Within r2SCAN, CaZnTeO5 (C2/c) is found to have a volume of 12.9 Å³ per atom.